DFT results

Calculations on tetragonal SmTaO$_4$ (samarium tantalate) (No. 141) with PBE (remark: 4f moments left out) yield a total magnetic moment per atom of 0.00 μ_B/atom.
Calculations on tetragonal Rb$_2$BaSnTe$_4$ (No. 121) with r²SCAN+rVV10 yield a total magnetic moment per atom of 0.00 μ_B/atom.
With r2SCAN, we obtain for monoclinic CoPtO$_4$ (No. 10) a total magnetic moment per atom of 0.17 μ_B/atom.
With r²SCAN+rVV10, we obtain for orthorhombic CsBaI$_3$ (No. 63) a total magnetic moment per atom of 0.00 μ_B/atom.
With r²SCAN+U, we obtain for monoclinic CsTiI$_3$ (No. 12) (remark: the magnetic order is undecided) a total magnetic moment per atom of 0.00 μ_B/atom.
Calculations on Li2ZnGe3 (P3m1) with r2SCAN yield a total magnetic moment per atom of 0.00 μ_B/atom.
Calculations on monoclinic Pb$_2$(SO$_4$)F$_2$ (lead fluoride sulfate) (No. 12) with r²SCAN+rVV10 yield a total magnetic moment per atom of 0.00 μ_B/atom.
With r²SCAN+rVV10, we obtain for monoclinic Rb$_5$Sc$_3$Sb$_2$Se$_{10}$ (No. 12) a total magnetic moment per atom of 0.00 μ_B/atom.